{"compound": "splitting of adsorbed CH2CHC into adsorbed CHCHC and one hydrogen adatom on the silicon-terminated (210) face of HfSi (axis lengths b < c < a)", "method": "optB88-vdW//rev-vdW-DF2", "remark": "not checked against measurements", "energy change of the surface reaction, each species adsorbed on its own [eV]": 0.23}
{"compound": "CH3CH2CH3(a) → CH3CH2CH2(a) + H(a) on the Ir(211) facet", "method": "optB88-vdW//rev-vdW-DF2", "remark": "not checked against measurements", "energy change of the surface reaction, each species adsorbed on its own [eV]": -0.65}
{"compound": "SiSiSi(a) → Si2(a) + Si(a) on the Ru(0001) facet", "method": "r²SCAN+rVV10//rev-vdW-DF2", "remark": "not checked against measurements; an adsorbate's atoms are at most weakly bonded to each other", "energy change of the surface reaction, each species adsorbed on its own [eV]": -0.10}
{"compound": "bond scission of adsorbed CH3C(C)C(CH2)CH2 that gives CH2CCH2* and CH3CC* on the Al-terminated (100) surface of RuAl", "method": "RPBE//rev-vdW-DF2", "remark": "not checked against measurements", "energy change of the surface reaction, each species adsorbed on its own [eV]": 0.17}
{"compound": "the reaction SiH2N(CH3)2* → SiHN(CH3)2* + H* on Si-terminated C54-TiSi2(111)", "method": "RPBE//rev-vdW-DF2", "remark": "not checked against measurements", "energy change of the surface reaction, each species adsorbed on its own [eV]": -0.01}
{"compound": "amorphous SiO2 with an areal OH density of 4.1 groups/nm²", "system": "reaction O-H* + O-Ru(C5H5)* → (O)2Ru* + CpH (later ligand exchange; following O-H* + RuCp2 → O-Ru(C5H5)* + CpH; the grafted Ru is bonded to one O and one OH of the surface), 1.45 nm² surface cell", "method": "ωB97M-V//r²SCAN+rVV10", "remark": "not checked against measurements; may be largely strain; one patch of a glass that a learned potential made", "ΔE_rxn (separated products) [eV]": 3.72, "reaction energy with products still adsorbed [eV]": 1.04, "energy needed to release the adsorbed product into the gas phase [eV]": 2.68}
{"compound": "the reaction AlCpCl2* → AlCl2* + (Cp)* on Al/Sc-terminated Al3Sc(111)", "method": "rev-vdW-DF2", "remark": "this method puts whole depositions too far uphill", "energy change of the surface reaction, each species adsorbed on its own [eV]": -0.66}
{"compound": "clean tungsten (110) surface", "system": "reaction HfCp2Me2 → Hf(C5H5)2Me* + Me* (HfCp2Me2 = bis(cyclopentadienyl)dimethylhafnium) at a full inhibitor layer of 3-hexyne (bound by hexyne → C6H9* + ½ H2; 3.4 per nm²), less one molecule per cell,, 1.48 nm² supercell", "method": "rev-vdW-DF2//r²SCAN+rVV10", "remark": "not checked against measurements; other bonds change too", "ΔE, separated reactants → adsorbed products [eV]": 0.85}
{"compound": "reaction Cu(Cp)* + O* → Cu* + cyclo[CH(O)CHCHCHCH]* on Cu(111)", "method": "rev-vdW-DF2", "remark": "this method puts whole depositions too far uphill", "energy change of the surface reaction, each species adsorbed on its own [eV]": 0.81}
{"compound": "Ta(NH3)Br2* → TaBr2* + NH3* on TaN(10-11) (ε phase, N-term.)", "method": "optB88-vdW//rev-vdW-DF2", "remark": "this method puts whole depositions too far uphill", "energy change of the surface reaction, each species adsorbed on its own [eV]": -0.36}
{"compound": "the reaction Mo(OH)Cl4* + H* → MoCl4* + H2O* on Mo(110)", "method": "optB88-vdW//rev-vdW-DF2", "remark": "this method puts whole depositions too far uphill", "energy change of the surface reaction, each species adsorbed on its own [eV]": 0.41}
{"compound": "hydrogenated amorphous silicon carbonitride (SiCN:H) with 39% H (modelled as Si36N22C28H54)", "system": "reaction Si-H + H2S → Si-SH + H2 of one molecule with one Si-H bond, mean over 3 typical bonds", "method": "PBE0-D3(BJ) on r²SCAN+rVV10 geometries", "remark": "the same calculation in r2SCAN+rVV10 missed its lab check on reaction energies; the glass is a bond-switching model", "reaction energy E_rxn (w.r.t. the isolated molecule and bare glass, by-product outgassed, negative if downhill) [eV]": -0.43}
{"compound": "a-Al2O3 slab with 7.2 surface OH per nm²", "system": "reaction O-H* + Hf(NMe2)4 → O-Hf(NMe2)3* + HNMe2 (Hf(NMe2)4 = tetrakis(dimethylamido)hafnium) at a full inhibitor layer of acetic acid (bound by AcOH + OH* → C2H3O2* + H2O; 5.4 per nm²), less one molecule per cell,, 1.11 nm² supercell", "method": "optB88-vdW//r²SCAN+rVV10", "remark": "not checked against measurements; one patch of a glass that a learned potential made; the reference layer relaxed to a lower form; the slab has a lower form", "reaction energy from the separated reactants to the separated products [eV]": -0.01}
{"compound": "amorphous MoO3 with an OH density of 4.1 nm⁻², as a model of native Mo oxide", "system": "reaction [C6H6N]* + MoCl5 → Cl* + [C6H6N]MoCl4 at a full inhibitor layer of aniline (bound by aniline + OH* → C6H6N* + H2O; 2.7 per nm²), less one molecule per cell,, 1.46 nm² supercell", "method": "optB88-vdW//r²SCAN+rVV10", "remark": "not checked against measurements; one patch of a glass that a learned potential made", "reaction energy from the separated reactants to the separated products [eV]": 0.11}
{"compound": "otherwise clean silicon (001)-(2×1) surface", "system": "reaction SnH2* → Sn* + H2(g) (elimination from an adsorbed fragment; the group's H leaves with one of its own H atoms) bridging neighbouring atoms of two dimers in one row (Si and Si), 2.36 nm² surface cell", "method": "HSE06-D3(BJ)//r²SCAN+rVV10", "remark": "not checked against measurements; a state with two lone dangling bonds may have a lower, spin-polarized form", "ΔE_rxn (separated products) [eV]": 0.39, "reaction energy with products still adsorbed [eV]": 0.28, "energy needed to release the adsorbed product into the gas phase [eV]": 0.11}
{"compound": "amorphous WO3 with an OH density of 4.1 nm⁻², as a model of native W oxide", "system": "reaction pyridine → C5H4N* + H* (by C-H scission), 1.46 nm² supercell", "method": "rev-vdW-DF2//r²SCAN+rVV10", "remark": "not checked against measurements; one patch of a glass that a learned potential made", "ΔE, separated reactants → adsorbed products [eV]": 0.47}
{"compound": "surface reaction TiBr3_ads → TiBr2_ads + Br_ads on TiN(100), N/Ti termination", "method": "optB88-vdW//rev-vdW-DF2", "remark": "this method puts whole depositions too far uphill", "energy change of the surface reaction, each species adsorbed on its own [eV]": 0.43}
{"compound": "CH3CH(ads) → CH3(ads) + CH(ads) on mixed-terminated (Co/Si) CoSi(100)", "method": "r²SCAN+rVV10//rev-vdW-DF2", "remark": "not checked against measurements; the slab's lower magnetic state isn't used", "energy change of the surface reaction, each species adsorbed on its own [eV]": 0.03}
{"compound": "*CH2NH2 → *CHNH2 + *H on CoSi2(111) (Si-terminated)", "method": "r²SCAN+rVV10//rev-vdW-DF2", "remark": "not checked against measurements", "energy change of the surface reaction, each species adsorbed on its own [eV]": 0.09}
{"compound": "clean Ge(100) p(2×2) with asymmetric dimers", "system": "etch step (*Ge)2(*GeBr)GeBr → the surface without it + GeBr2(g) (GeBr2 leaving, with its neighbour's Br; once the site has reacted with 1 Br2), 1.28 nm² surface cell", "method": "r²SCAN+rVV10", "remark": "this method missed its lab check on desorption; for the first to leave a perfect terrace", "reaction energy including product desorption [eV]": 3.99}
{"compound": "the reaction CH2CH* → CH2C* + H* on Al-terminated Al3Ti(110)", "method": "RPBE//rev-vdW-DF2", "remark": "not checked against measurements", "energy change of the surface reaction, each species adsorbed on its own [eV]": 0.11}
{"compound": "the reaction CH3CHNCH3* → CH3CNCH3* + H* on Ru/Si-terminated CsCl-type RuSi(110)", "method": "rev-vdW-DF2", "remark": "not checked against measurements", "energy change of the surface reaction, each species adsorbed on its own [eV]": -0.07}
{"compound": "the reaction CH3C* → CH2C* + H* on Si/Ti-terminated Ti5Si3(0001)", "method": "optB88-vdW//rev-vdW-DF2", "remark": "not checked against measurements; the program warned about an electronic state", "energy change of the surface reaction, each species adsorbed on its own [eV]": -0.68}
{"compound": "reaction HCl* → Cl* + H* on Mo/N-terminated β-Mo2N(001)", "method": "RPBE//rev-vdW-DF2", "remark": "not checked against measurements", "energy change of the surface reaction, each species adsorbed on its own [eV]": -1.79}
{"compound": "CHNH2* ⟶ CNH2* + H* at the Si-terminated (011) facet of IrSi (lattice constants b < a < c)", "method": "r²SCAN+rVV10//rev-vdW-DF2", "remark": "not checked against measurements", "energy change of the surface reaction, each species adsorbed on its own [eV]": 0.26}
{"compound": "loss of SiCl3 from cyclo[C(CH2CH3)(SiCl3)CHCHCHCH](a) to give EtCp(a) + SiCl3(a) on NiSi (Ni/Si-terminated (111) surface)", "method": "optB88-vdW//rev-vdW-DF2", "remark": "not checked against measurements", "energy change of the surface reaction, each species adsorbed on its own [eV]": -1.28}
{"compound": "RuO2(110) (clean surface)", "system": "reaction aniline → NHPh* + H* (by N-H scission), 1.18 nm² supercell", "method": "RPBE//r²SCAN+rVV10", "remark": "not checked against measurements; its electronic state is in doubt; r2SCAN+rVV10's magnetism here may be an artefact", "ΔE, separated reactants → adsorbed products [eV]": -0.53}
{"compound": "aminated monoclinic HfO2(001), with 3.8 bridging NH2 and 3.8 bridging OH per nm²", "system": "etch step *Hf + *NH2 + HF(g) + HF(g) → *Hf-F + HF(g) + NH3(g) (HF turning NH2 into NH3, with a second HF as the proton's relay), 1.06 nm² surface cell", "method": "rev-vdW-DF2//r²SCAN+rVV10", "remark": "not checked against measurements; the surface is metastable, as it has a lower form", "reaction energy from the separated reactants to the separated products [eV]": -0.33, "energy of reaction at the most favorable site found, from isolated reactants to desorbed products [eV]": -1.03}
{"compound": "reaction SiH3(a) → SiH2(a) + H(a) on RhSi(011) in the MnP structure with Si termination (axes b < a < c)", "method": "rev-vdW-DF2", "remark": "not checked against measurements", "energy change of the surface reaction, each species adsorbed on its own [eV]": -0.09}
{"compound": "elementary step CNH* → NH* + C* on NiSi2(111) with Si termination", "method": "optB88-vdW//rev-vdW-DF2", "remark": "not checked against measurements", "energy change of the surface reaction, each species adsorbed on its own [eV]": 0.80}
{"compound": "GeO2 (amorphous)", "system": "reaction Ge-O + H2 → Ge-H + H-O of one molecule with one Ge-O bond, one bond chosen as representative, 1.76 Å long, coordination 4 O at the attacked Ge and 2 Ge at the leaving O, angle at that O 126°", "method": "PBE0-D3(BJ) on r²SCAN+rVV10 geometries", "remark": "the same calculation in r2SCAN+rVV10 missed its lab check on reaction energies; a learned potential made the glass; reducing the cations instead may be far more favourable", "energy of reaction from the separated gas molecule and glass, negative when energetically favored [eV]": 0.41}
{"compound": "reaction TaCp(CO)* → Ta(Cp)* + CO* on Si-terminated TaSi2(10-12)", "method": "optB88-vdW//rev-vdW-DF2", "remark": "this method puts whole depositions too far uphill; the surface itself rearranges", "energy change of the surface reaction, each species adsorbed on its own [eV]": 0.01}